DFT results

amorphous Al21.4Lu11.7Si3.5Hf2.3O61.2 by r2SCAN with HSE06's shift (remark: a learned potential made the glass) → calculated band gap energy by the Tauc method 5.82 eV, refractive index (633 nm) 1.772